{"formula": "(11-20)-oriented Pb3SnS3Se surface", "sg": "R3m, No. 160", "case": "slab thickness = 10.4 Å", "xc": "SG4", "remark": "doubtful: the cell's symmetry or starting geometry may have kept it from a lower structure", "E_vac − E_CBM [eV]": 3.61}
{"formula": "(10-11)-oriented TaCo6Si6 surface", "sg": "P6/mmm, No. 191", "case": "slab thickness = 7.3 Å", "xc": "r²SCAN", "surface energy per unit area [J/m^2]": 2.25}
{"formula": "Hf2TaSi2", "case": "(100) film, about 14 Å thick (on the ordered crystal's own axes), with Nb for the outermost Hf", "xc": "PBEsol", "work function φ [eV]": 4.33}
{"formula": "K3Ag2F7", "sg": "Ccce", "xc": "vdW-DF-cx", "density of states within about 0.4 eV of the Fermi energy [states/eV per atom]": 0.257}